BEEF-vdW on rev-vdW-DF2 geometries predicts that an ordered monolayer of the thiol C6H6S (R-SH → RS* + ½ H2, R = phenyl) on bare Al(111) (4.15 molecules per nm², 2 per cell) (remark: not checked against measurements) has a work function of the unfunctionalized surface of 4.27 eV. optB88-vdW on rev-vdW-DF2 geometries gives an ordered monolayer of the carboxylic acid C7HF5O2 (R-COOH → RCOO* + ½ H2, R = pentafluorophenyl) on pristine Ag(111) (2.78 molecules per nm², 1 per cell) (remark: not checked against measurements; noisy by about 0.05 eV) a work function of the unfunctionalized surface of 4.79 eV. r2SCAN+rVV10 on rev-vdW-DF2 geometries predicts that an ordered monolayer of the carboxylic acid C19H38O2 (R-COOH → RCOO* + ½ H2, R = octadecyl) on bare WC(0001), ending in W (3.9 molecules per nm², 2 per cell) (remark: not checked against measurements) has a work function of the unfunctionalized surface of 5.15 eV. optB88-vdW on rev-vdW-DF2 geometries predicts that an ordered monolayer of the phosphonic acid C6H7O3P (R-PO(OH)2 → RPO3H* + H*, R = phenyl, H* on a surface anion) on clean RuO2(110) (3.4 molecules per nm², 2 per cell) (remark: not checked against measurements; r2SCAN+rVV10's magnetism here may be an artefact; noisy by about 0.05 eV) has a work function of the unfunctionalized surface of 5.76 eV. BEEF-vdW on rev-vdW-DF2 geometries gives an ordered monolayer of the carboxylic acid C7H5F9O2 (R-COOH → RCOO* + ½ H2, R = 1H,1H,2H,2H-perfluorohexyl) on pristine Mo(110) (3.58 molecules per nm², 1 per cell) (remark: not checked against measurements) a work function of the unfunctionalized surface of 4.79 eV. optB88-vdW on rev-vdW-DF2 geometries predicts that an ordered monolayer of the phosphonic acid C6H7O3P (R-PO(OH)2 → RPO3H* + ½ H2, R = phenyl) on bare Ni(111) (4.81 molecules per nm², 2 per cell) (remark: not checked against measurements; noisy by about 0.05 eV) has a work function of the unfunctionalized surface of 5.39 eV. optB88-vdW on rev-vdW-DF2 geometries gives an ordered monolayer of the phosphonic acid C6H6F9O3P (R-PO(OH)2 → RPO3H* + ½ H2, R = 1H,1H,2H,2H-perfluorohexyl) on pristine Pt(111) (3.75 molecules per nm², 1 per cell) (remark: not checked against measurements; noisy by about 0.05 eV) a work function of the unfunctionalized surface of 6.00 eV. r2SCAN+rVV10 on rev-vdW-DF2 geometries gives an ordered monolayer of the amine C4H11N (R-NH2 → RNH2*, R = butyl) on bare CoSi2(111), ending in a Si-Co-Si trilayer (5.47 molecules per nm², 2 per cell) (remark: not checked against measurements) a work function of the unfunctionalized surface of 5.34 eV. BEEF-vdW on rev-vdW-DF2 geometries gives an ordered monolayer of the phosphonic acid C10H6F17O3P (R-PO(OH)2 → RPO3H* + ½ H2, R = 1H,1H,2H,2H-perfluorodecyl) on pristine Ir(111) (2.62 molecules per nm², 1 per cell) (remark: not checked against measurements) a work function of the unfunctionalized surface of 5.72 eV. rev-vdW-DF2 predicts that an ordered monolayer of the carboxylic acid C9H18O2 (R-COOH → RCOO* + ½ H2, R = octyl) on bare Nb(110) (3.72 molecules per nm², 2 per cell) (remark: not checked against measurements) has a work function of the unfunctionalized surface of 4.68 eV. optB88-vdW on rev-vdW-DF2 geometries predicts that an ordered monolayer of the phosphonic acid C8H19O3P (R-PO(OH)2 → RPO3H* + ½ H2, R = octyl) on pristine Re(0001) (4.36 molecules per nm², 2 per cell) (remark: not checked against measurements; noisy by about 0.05 eV) has a work function of the unfunctionalized surface of 5.26 eV. r2SCAN+rVV10 on rev-vdW-DF2 geometries gives an ordered monolayer of the phosphonic acid C18H39O3P (R-PO(OH)2 → RPO3H* + ½ H2, R = octadecyl) on clean Ta-terminated θ-TaN(0001) (3.84 molecules per nm², 2 per cell) (remark: not checked against measurements) a work function of the unfunctionalized surface of 5.24 eV. BEEF-vdW on rev-vdW-DF2 geometries predicts that an ordered monolayer of the amine C18H39N (R-NH2 → RNH2*, R = octadecyl) on bare β-Mo2N(001) (5.54 molecules per nm², 1 per cell) (remark: not checked against measurements; r2SCAN+rVV10's magnetism here may be an artefact) has a work function of the unfunctionalized surface of 4.06 eV. BEEF-vdW on rev-vdW-DF2 geometries predicts that an ordered monolayer of the thiol C6H6S (R-SH → RS* + ½ H2, R = phenyl) on bare Cu(110) (3.72 molecules per nm², 1 per cell) (remark: not checked against measurements) has a work function of the unfunctionalized surface of 4.66 eV. optB88-vdW on rev-vdW-DF2 geometries predicts that an ordered monolayer of the carboxylic acid C11H5F17O2 (R-COOH → RCOO* + ½ H2, R = 1H,1H,2H,2H-perfluorodecyl) on pristine Au(111) (2.75 molecules per nm², 1 per cell) (remark: not checked against measurements; noisy by about 0.05 eV; without the herringbone reconstruction) has a work function of the unfunctionalized surface of 5.49 eV. optB88-vdW on rev-vdW-DF2 geometries gives an ordered monolayer of the carboxylic acid C5H10O2 (R-COOH → RCOO* + ½ H2, R = butyl) on clean NiAl(110) (4.33 molecules per nm², 1 per cell) (remark: not checked against measurements; noisy by about 0.05 eV) a work function of the unfunctionalized surface of 4.91 eV. BEEF-vdW on rev-vdW-DF2 geometries gives an ordered monolayer of the phosphonic acid C8H19O3P (R-PO(OH)2 → RPO3H* + ½ H2, R = octyl) on pristine Ti(0001) (3.37 molecules per nm², 1 per cell) (remark: not checked against measurements; r2SCAN+rVV10's magnetism here may be an artefact) a work function of the unfunctionalized surface of 4.53 eV. optB88-vdW on rev-vdW-DF2 geometries gives an ordered monolayer of the thiol C18H38S (R-SH → RS* + ½ H2, R = octadecyl) on pristine Ta(110) (5.21 molecules per nm², 2 per cell) (remark: not checked against measurements; noisy by about 0.05 eV) a work function of the unfunctionalized surface of 4.99 eV. r2SCAN+rVV10 on rev-vdW-DF2 geometries gives an ordered monolayer of the thiol C12H10S (R-SH → RS* + ½ H2, R = biphenyl-4-yl) on clean RuAl(110) (3.19 molecules per nm², 2 per cell) (remark: not checked against measurements; r2SCAN+rVV10's magnetism here may be an artefact) a work function of the unfunctionalized surface of 4.81 eV. optB88-vdW on rev-vdW-DF2 geometries gives an ordered monolayer of the carboxylic acid C13H23F3O2 (R-COOH → RCOO* + ½ H2, R = 12,12,12-trifluorododecyl) on pristine Co(0001) (3.17 molecules per nm², 1 per cell) (remark: not checked against measurements; noisy by about 0.05 eV) a work function of the unfunctionalized surface of 5.24 eV. optB88-vdW on rev-vdW-DF2 geometries predicts that an ordered monolayer of the carboxylic acid C12H25NO2 (R-COOH → RCOO* + ½ H2, R = 11-aminoundecyl) on pristine Rh(111) (5.36 molecules per nm², 1 per cell) (remark: not checked against measurements; noisy by about 0.05 eV) has a work function of the unfunctionalized surface of 5.47 eV. optB88-vdW on rev-vdW-DF2 geometries predicts that an ordered monolayer of the carboxylic acid C7HF5O2 (R-COOH → RCOO* + ½ H2, R = pentafluorophenyl) on bare TiN(100) (3.2 molecules per nm², 2 per cell) (remark: not checked against measurements; noisy by about 0.05 eV) has a work function of the unfunctionalized surface of 3.19 eV. optB88-vdW on rev-vdW-DF2 geometries gives an ordered monolayer of the thiol C8H18S (R-SH → RS* + ½ H2, R = octyl) on clean ZrN(100) (4.77 molecules per nm², 1 per cell) (remark: not checked against measurements; noisy by about 0.05 eV) a work function of the unfunctionalized surface of 2.71 eV.